DFT results

Task: estimate the r2SCAN + spin-orbit coupling result for tetragonal CdLiFrPo2 (I-4m2).
Answer: spin splitting of the valence band 1 meV, valence-band spin-splitting coefficient α 0.11 eV Å, spin splitting ΔCB 2 meV and spin-splitting parameter α of the conduction band 0.36 eV Å